Relaxed structures from a DFT study of HCOO adsorbed on Rh(111) precovered with 1.9 acac per nm²

They can include metastable forms and reference structures, such as a clean host or a free molecule. Learned potentials proposed many of the starting structures, and made any amorphous part.

A slab (C16H22O8Rh100), relaxed in rev-vdW-DF2 with the first 50 atoms held:
146
Lattice="13.4753 0 0 -6.7377 11.67 0 0 0 25" pbc="T T F"
Rh 0 1.556 6
Rh 2.695 1.556 6
Rh 5.39 1.556 6
Rh 8.085 1.556 6
Rh 10.78 1.556 6
Rh -1.347 3.89 6
Rh 1.348 3.89 6
Rh 4.043 3.89 6
Rh 6.738 3.89 6
Rh 9.433 3.89 6
Rh -2.695 6.224 6
Rh 0 6.224 6
Rh 2.695 6.224 6
Rh 5.39 6.224 6
Rh 8.085 6.224 6
Rh -4.043 8.558 6
Rh -1.347 8.558 6
Rh 1.348 8.558 6
Rh 4.043 8.558 6
Rh 6.738 8.558 6
Rh -5.39 10.892 6
Rh -2.695 10.892 6
Rh 0 10.892 6
Rh 2.695 10.892 6
Rh 5.39 10.892 6
Rh 1.348 0.778 8.2
Rh 4.043 0.778 8.2
Rh 6.738 0.778 8.2
Rh 9.433 0.778 8.2
Rh 12.128 0.778 8.2
Rh 0 3.112 8.2
Rh 2.695 3.112 8.2
Rh 5.39 3.112 8.2
Rh 8.085 3.112 8.2
Rh 10.78 3.112 8.2
Rh -1.347 5.446 8.2
Rh 1.348 5.446 8.2
Rh 4.043 5.446 8.2
Rh 6.738 5.446 8.2
Rh 9.433 5.446 8.2
Rh -2.695 7.78 8.2
Rh 0 7.78 8.2
Rh 2.695 7.78 8.2
Rh 5.39 7.78 8.2
Rh 8.085 7.78 8.2
Rh -4.043 10.114 8.2
Rh -1.347 10.114 8.2
Rh 1.348 10.114 8.2
Rh 4.043 10.114 8.2
Rh 6.738 10.114 8.2
Rh 1.354 2.336 10.341
Rh 2.696 4.67 10.348
Rh 4.044 7.005 10.344
Rh -2.695 9.33 10.34
Rh -4.043 11.663 10.347
Rh 5.402 0.008 10.405
Rh 8.079 0.001 10.367
Rh 10.806 0.02 10.433
Rh -1.326 2.332 10.385
Rh 4.036 2.304 10.4
Rh 6.729 2.337 10.373
Rh 9.44 2.331 10.351
Rh 8.079 4.646 10.42
Rh -2.694 4.668 10.355
Rh 0.003 4.696 10.371
Rh 5.393 4.659 10.354
Rh -1.346 6.995 10.366
Rh 6.731 6.995 10.411
Rh 9.441 6.979 10.381
Rh 0.005 9.331 10.372
Rh 2.695 9.341 10.36
Rh 5.395 9.347 10.367
Rh 8.068 9.316 10.36
Rh -6.736 11.666 10.355
Rh 1.358 7 10.453
Rh 8.071 1.536 12.5
Rh 0.018 1.611 12.53
Rh -1.333 3.91 12.543
Rh 1.342 3.919 12.496
Rh 4.011 3.891 12.534
Rh 9.379 3.854 12.55
Rh 8.084 6.214 12.519
Rh 5.383 6.287 12.539
Rh -4.035 8.564 12.509
Rh -1.382 8.574 12.491
Rh 4.03 8.601 12.492
Rh -5.365 10.871 12.541
Rh -2.705 10.87 12.503
Rh 2.704 10.915 12.508
Rh 2.654 1.56 12.58
Rh 5.348 1.551 12.584
Rh 10.772 1.585 12.6
Rh 0.002 6.226 12.603
Rh 2.733 6.24 12.598
Rh 1.357 8.586 12.589
Rh 6.763 8.562 12.588
Rh -0.004 10.889 12.603
Rh 6.7 3.892 12.719
Rh -2.708 6.225 12.705
Rh 5.409 10.906 12.706
O 1.2 1.233 14.268
O 10.346 3.002 14.274
O 4.16 5.935 14.254
C -2.087 3.893 14.503
C 4.336 4.575 14.487
C -5.724 11.544 14.492
O 5.492 1.852 14.595
C -2.6 5.291 14.641
O -0.437 6.364 14.601
O 6.543 8.821 14.611
C 5.785 4.24 14.662
O 1.363 8.808 14.678
O 0.098 10.704 14.701
C 6.298 11.218 14.656
C 6.255 2.897 14.843
C -1.741 6.431 14.805
C 5.802 9.884 14.84
H 12.437 0.341 15.124
H 6.379 5.036 15.133
H 9.878 5.367 15.096
H 8.054 1.772 15.231
H 2.316 4.296 15.191
H -1.846 8.562 15.163
H 3.982 8.783 15.23
C 0.743 9.756 15.239
H -3.712 11.242 15.226
H -0.671 2.453 15.304
H 3.411 2.916 15.527
C 3.34 4.01 15.477
C -4.745 10.974 15.497
C -1.1 3.431 15.553
H -0.281 4.157 15.645
C -2.219 7.621 15.601
C 4.542 9.643 15.631
H -4.84 9.882 15.551
H 3.892 10.53 15.647
C 7.487 2.614 15.662
H 8.146 3.486 15.743
H -3.315 7.664 15.653
H 0.769 9.76 16.348
H -1.623 3.357 16.525
H 3.548 4.435 16.478
H -4.962 11.402 16.495
H -1.81 7.543 16.625
H 7.157 2.306 16.67
H 4.83 9.39 16.667

A slab (C16H22O8Rh100), relaxed in rev-vdW-DF2 with the first 50 atoms held:
146
Lattice="13.4753 0 0 -6.7377 11.67 0 0 0 25" pbc="T T F"
Rh 0 1.556 6
Rh 2.695 1.556 6
Rh 5.39 1.556 6
Rh 8.085 1.556 6
Rh 10.78 1.556 6
Rh -1.347 3.89 6
Rh 1.348 3.89 6
Rh 4.043 3.89 6
Rh 6.738 3.89 6
Rh 9.433 3.89 6
Rh -2.695 6.224 6
Rh 0 6.224 6
Rh 2.695 6.224 6
Rh 5.39 6.224 6
Rh 8.085 6.224 6
Rh -4.043 8.558 6
Rh -1.347 8.558 6
Rh 1.348 8.558 6
Rh 4.043 8.558 6
Rh 6.738 8.558 6
Rh -5.39 10.892 6
Rh -2.695 10.892 6
Rh 0 10.892 6
Rh 2.695 10.892 6
Rh 5.39 10.892 6
Rh 1.348 0.778 8.2
Rh 4.043 0.778 8.2
Rh 6.738 0.778 8.2
Rh 9.433 0.778 8.2
Rh 12.128 0.778 8.2
Rh 0 3.112 8.2
Rh 2.695 3.112 8.2
Rh 5.39 3.112 8.2
Rh 8.085 3.112 8.2
Rh 10.78 3.112 8.2
Rh -1.347 5.446 8.2
Rh 1.348 5.446 8.2
Rh 4.043 5.446 8.2
Rh 6.738 5.446 8.2
Rh 9.433 5.446 8.2
Rh -2.695 7.78 8.2
Rh 0 7.78 8.2
Rh 2.695 7.78 8.2
Rh 5.39 7.78 8.2
Rh 8.085 7.78 8.2
Rh -4.043 10.114 8.2
Rh -1.347 10.114 8.2
Rh 1.348 10.114 8.2
Rh 4.043 10.114 8.2
Rh 6.738 10.114 8.2
Rh 2.704 0.001 10.349
Rh 0 4.668 10.345
Rh 1.353 7.001 10.344
Rh 6.743 6.996 10.343
Rh -5.385 9.334 10.345
Rh -2.695 9.33 10.35
Rh 2.694 9.338 10.341
Rh 5.398 9.345 10.349
Rh 0.029 0.006 10.404
Rh 10.79 0 10.352
Rh 1.338 2.331 10.372
Rh 4.052 2.341 10.363
Rh 6.739 2.313 10.393
Rh 9.441 2.312 10.416
Rh 12.125 2.325 10.365
Rh 2.721 4.657 10.381
Rh 5.396 4.666 10.361
Rh 8.082 4.651 10.359
Rh 10.774 4.673 10.382
Rh -1.359 7.004 10.366
Rh 4.058 7.026 10.418
Rh 9.424 6.969 10.404
Rh -0.027 9.333 10.405
Rh -1.352 11.668 10.427
Rh 1.355 11.654 10.406
Rh 2.679 1.596 12.492
Rh -1.336 3.912 12.505
Rh 1.345 3.917 12.515
Rh 9.434 3.885 12.518
Rh 0.02 6.209 12.5
Rh 2.684 6.23 12.517
Rh 5.384 6.317 12.54
Rh -4.063 8.546 12.527
Rh 1.328 8.52 12.502
Rh 6.739 8.587 12.485
Rh 2.67 10.85 12.52
Rh -2.719 10.947 12.542
Rh 5.421 10.882 12.543
Rh 0.019 1.572 12.583
Rh 5.376 1.588 12.578
Rh 8.099 1.553 12.595
Rh 6.755 3.896 12.579
Rh -2.719 6.207 12.6
Rh 8.045 6.227 12.588
Rh 4.011 8.589 12.603
Rh -5.361 10.887 12.591
Rh -0.012 10.873 12.575
Rh 10.808 1.562 12.677
Rh 4.043 3.92 12.705
Rh -1.366 8.536 12.682
O 6.546 5.987 14.256
O 3.561 10.08 14.272
O -3.928 10.538 14.273
C 6.353 4.633 14.519
C -3.697 9.184 14.491
C 4.661 10.902 14.498
C 10.992 0.663 14.641
O -0.275 1.628 14.619
O 5.119 1.907 14.587
O -2.414 6.489 14.612
C -2.241 8.9 14.633
O 7.978 1.268 14.694
C 4.896 4.31 14.653
O 0.079 10.984 14.67
C 11.913 1.741 14.847
C 4.373 2.98 14.798
C -1.7 7.584 14.809
H 10.001 0.811 15.081
H 4.298 5.118 15.099
H -1.65 9.725 15.052
C 7.375 0.297 15.235
H 2.541 1.884 15.152
H -1.581 3.882 15.185
H 0.157 6.552 15.191
H 7.792 8.67 15.177
H 8.331 4.402 15.34
H 5.783 9.268 15.324
C -4.638 8.546 15.487
C 5.604 10.333 15.532
H 6.557 10.878 15.541
C 3.099 2.74 15.569
C 11.481 2.958 15.625
H 2.445 3.623 15.579
C 7.291 4.149 15.599
C -0.425 7.398 15.594
H 9.052 7.474 15.581
H 0.196 8.305 15.588
H 10.388 3.043 15.682
H 7.21 3.068 15.741
H 7.344 0.298 16.343
H 7.034 4.668 16.541
H -4.506 9.036 16.471
H 5.135 10.413 16.531
H 3.366 2.479 16.61
H -1.585 2.87 16.648
H -0.693 7.152 16.637

A slab (C16H22O8Rh100), relaxed in rev-vdW-DF2 with the first 50 atoms held:
146
Lattice="13.4753 0 0 -6.7377 11.67 0 0 0 25" pbc="T T F"
Rh 0 1.556 6
Rh 2.695 1.556 6
Rh 5.39 1.556 6
Rh 8.085 1.556 6
Rh 10.78 1.556 6
Rh -1.347 3.89 6
Rh 1.348 3.89 6
Rh 4.043 3.89 6
Rh 6.738 3.89 6
Rh 9.433 3.89 6
Rh -2.695 6.224 6
Rh 0 6.224 6
Rh 2.695 6.224 6
Rh 5.39 6.224 6
Rh 8.085 6.224 6
Rh -4.043 8.558 6
Rh -1.347 8.558 6
Rh 1.348 8.558 6
Rh 4.043 8.558 6
Rh 6.738 8.558 6
Rh -5.39 10.892 6
Rh -2.695 10.892 6
Rh 0 10.892 6
Rh 2.695 10.892 6
Rh 5.39 10.892 6
Rh 1.348 0.778 8.2
Rh 4.043 0.778 8.2
Rh 6.738 0.778 8.2
Rh 9.433 0.778 8.2
Rh 12.128 0.778 8.2
Rh 0 3.112 8.2
Rh 2.695 3.112 8.2
Rh 5.39 3.112 8.2
Rh 8.085 3.112 8.2
Rh 10.78 3.112 8.2
Rh -1.347 5.446 8.2
Rh 1.348 5.446 8.2
Rh 4.043 5.446 8.2
Rh 6.738 5.446 8.2
Rh 9.433 5.446 8.2
Rh -2.695 7.78 8.2
Rh 0 7.78 8.2
Rh 2.695 7.78 8.2
Rh 5.39 7.78 8.2
Rh 8.085 7.78 8.2
Rh -4.043 10.114 8.2
Rh -1.347 10.114 8.2
Rh 1.348 10.114 8.2
Rh 4.043 10.114 8.2
Rh 6.738 10.114 8.2
Rh 6.737 2.329 10.348
Rh 2.695 4.672 10.342
Rh 8.091 4.667 10.349
Rh -4.043 7.006 10.347
Rh 2.702 0.004 10.388
Rh 10.779 0.006 10.375
Rh -1.35 2.339 10.362
Rh 1.355 2.33 10.358
Rh 9.451 2.321 10.363
Rh 4.04 2.358 10.404
Rh -0.02 4.657 10.378
Rh 5.398 4.676 10.351
Rh 10.78 4.66 10.352
Rh -1.367 6.995 10.377
Rh 1.358 7.004 10.409
Rh 4.054 7.001 10.358
Rh 6.766 7.005 10.406
Rh -2.697 9.348 10.363
Rh 0.009 9.331 10.371
Rh 2.714 9.319 10.402
Rh 5.39 9.326 10.363
Rh 8.071 9.342 10.395
Rh -6.729 11.663 10.365
Rh -1.344 11.66 10.406
Rh 1.343 11.659 10.367
Rh -0.006 1.561 12.486
Rh 5.416 1.589 12.517
Rh 8.077 1.561 12.516
Rh 1.311 3.88 12.498
Rh 6.74 3.872 12.503
Rh 9.414 3.863 12.546
Rh -0.026 6.226 12.513
Rh 2.63 6.182 12.543
Rh -4.032 8.571 12.496
Rh -1.357 8.562 12.501
Rh 2.702 10.902 12.502
Rh 5.375 10.907 12.498
Rh 10.764 1.549 12.596
Rh 2.672 1.584 12.569
Rh 4.029 3.924 12.592
Rh 5.42 6.201 12.551
Rh 8.116 6.203 12.588
Rh -2.693 6.285 12.551
Rh 6.738 8.546 12.575
Rh 1.341 8.552 12.592
Rh -5.409 10.912 12.584
Rh -2.692 10.906 12.64
Rh 0.008 10.903 12.605
Rh -1.36 3.891 12.688
Rh 4.054 8.546 12.688
O 3.55 5.332 14.257
O 9.595 5.868 14.283
C 9.826 4.516 14.499
C 4.619 6.191 14.494
O 11.09 1.822 14.609
C -2.188 4.228 14.646
C 4.162 7.605 14.638
O 6.372 8.545 14.58
O 2.917 1.696 14.665
O 1.207 8.709 14.711
O 0.228 10.762 14.722
O -5.257 10.909 14.68
C -1.656 2.904 14.811
C 5.075 8.7 14.789
C -2.863 11.166 14.798
C -4.101 10.402 14.901
C 3.847 0.93 15.063
H -1.608 5.044 15.1
H 3.163 7.728 15.075
H 5.169 10.835 15.134
H 0.194 1.835 15.16
H 7.849 4.069 15.243
H -4.824 8.382 15.193
H -1.997 10.664 15.236
H 5.83 4.612 15.299
C 0.727 9.736 15.268
C 8.897 3.893 15.518
C 5.575 5.655 15.535
H -3.047 8.575 15.46
C -0.371 2.688 15.571
H 9.077 2.812 15.585
H 0.271 3.58 15.567
H 6.491 6.258 15.575
C -4.033 9.047 15.565
C 4.687 9.938 15.558
H 3.6 10.087 15.582
H 5.886 1.108 15.723
C 4.891 1.495 15.988
H 4.874 2.591 15.952
H 0.747 9.739 16.378
H 9.082 4.354 16.506
H 5.082 5.678 16.526
H -0.628 2.435 16.616
H -4.23 9.209 16.642
H 5.06 9.831 16.593
H 4.674 1.163 17.018

A slab (C16H22O8Rh100), relaxed in rev-vdW-DF2 with the first 50 atoms held:
146
Lattice="13.4753 0 0 -6.7377 11.67 0 0 0 25" pbc="T T F"
Rh 0 1.556 6
Rh 2.695 1.556 6
Rh 5.39 1.556 6
Rh 8.085 1.556 6
Rh 10.78 1.556 6
Rh -1.347 3.89 6
Rh 1.348 3.89 6
Rh 4.043 3.89 6
Rh 6.738 3.89 6
Rh 9.433 3.89 6
Rh -2.695 6.224 6
Rh 0 6.224 6
Rh 2.695 6.224 6
Rh 5.39 6.224 6
Rh 8.085 6.224 6
Rh -4.043 8.558 6
Rh -1.347 8.558 6
Rh 1.348 8.558 6
Rh 4.043 8.558 6
Rh 6.738 8.558 6
Rh -5.39 10.892 6
Rh -2.695 10.892 6
Rh 0 10.892 6
Rh 2.695 10.892 6
Rh 5.39 10.892 6
Rh 1.348 0.778 8.2
Rh 4.043 0.778 8.2
Rh 6.738 0.778 8.2
Rh 9.433 0.778 8.2
Rh 12.128 0.778 8.2
Rh 0 3.112 8.2
Rh 2.695 3.112 8.2
Rh 5.39 3.112 8.2
Rh 8.085 3.112 8.2
Rh 10.78 3.112 8.2
Rh -1.347 5.446 8.2
Rh 1.348 5.446 8.2
Rh 4.043 5.446 8.2
Rh 6.738 5.446 8.2
Rh 9.433 5.446 8.2
Rh -2.695 7.78 8.2
Rh 0 7.78 8.2
Rh 2.695 7.78 8.2
Rh 5.39 7.78 8.2
Rh 8.085 7.78 8.2
Rh -4.043 10.114 8.2
Rh -1.347 10.114 8.2
Rh 1.348 10.114 8.2
Rh 4.043 10.114 8.2
Rh 6.738 10.114 8.2
Rh 1.352 2.328 10.345
Rh -1.341 7.003 10.342
Rh 2.695 0.003 10.377
Rh 5.389 0.004 10.416
Rh 10.774 0.006 10.376
Rh 6.729 2.332 10.37
Rh 9.435 2.336 10.366
Rh 12.114 2.323 10.363
Rh 4.041 2.356 10.394
Rh -0.002 4.663 10.35
Rh 2.699 4.672 10.351
Rh 5.398 4.674 10.351
Rh 8.109 4.651 10.376
Rh 10.783 4.66 10.353
Rh -4.021 6.998 10.381
Rh 1.338 6.995 10.45
Rh 4.042 7.001 10.359
Rh 6.75 7.015 10.365
Rh -2.695 9.347 10.357
Rh 0.009 9.337 10.374
Rh 2.71 9.316 10.403
Rh 5.388 9.328 10.367
Rh 8.072 9.343 10.398
Rh -6.732 11.663 10.365
Rh 1.338 11.664 10.368
Rh 0.012 1.564 12.502
Rh 8.084 1.558 12.504
Rh -1.333 3.871 12.542
Rh 1.328 3.859 12.493
Rh 6.766 3.897 12.502
Rh 5.417 6.206 12.546
Rh 8.095 6.21 12.509
Rh -4.034 8.552 12.501
Rh -1.362 8.582 12.49
Rh 2.712 10.904 12.503
Rh 5.383 10.905 12.5
Rh 10.794 1.55 12.592
Rh 2.693 1.562 12.62
Rh 5.405 1.6 12.57
Rh 4.023 3.924 12.59
Rh -0.048 6.22 12.598
Rh 2.626 6.18 12.552
Rh -2.7 6.287 12.551
Rh 6.746 8.535 12.576
Rh 1.345 8.561 12.599
Rh -5.407 10.908 12.593
Rh -2.719 10.888 12.617
Rh 0.012 10.9 12.597
Rh 9.446 3.889 12.713
Rh 4.065 8.547 12.693
O 3.54 5.35 14.27
O -1.505 5.904 14.266
O 4.796 1.947 14.481
C -1.696 4.544 14.493
C 4.628 6.18 14.498
C 3.609 1.315 14.597
O 10.561 1.823 14.616
C 4.201 7.604 14.648
O 6.423 8.51 14.593
C 10.325 4.225 14.66
O 1.22 8.739 14.708
O 0.163 10.755 14.711
O -5.263 10.905 14.675
C -2.947 11.494 14.668
C 9.822 2.892 14.839
C 5.134 8.68 14.813
C -4.041 10.607 14.954
H 9.738 5.03 15.124
H 3.204 7.743 15.086
H -1.981 11.216 15.11
H 7.972 1.824 15.197
H 0.309 4.252 15.236
H 5.259 10.811 15.155
H 5.81 4.55 15.259
C 0.686 9.744 15.262
H 2.613 3.069 15.364
H -4.496 8.556 15.417
H 1.654 1.552 15.527
H -0.808 2.878 15.543
C -0.722 3.972 15.5
C 5.599 5.602 15.506
H 6.532 6.181 15.527
C 2.659 1.99 15.569
C 8.559 2.653 15.629
C 4.759 9.923 15.579
H 3.674 10.089 15.597
H 7.93 3.55 15.685
H -2.767 9.007 15.693
C -3.81 9.348 15.75
H 0.68 9.739 16.371
H -0.949 4.389 16.5
H 5.136 5.632 16.511
H 3.062 1.853 16.592
H 5.126 9.812 16.616
H 8.848 2.351 16.652
H -4.051 9.571 16.805
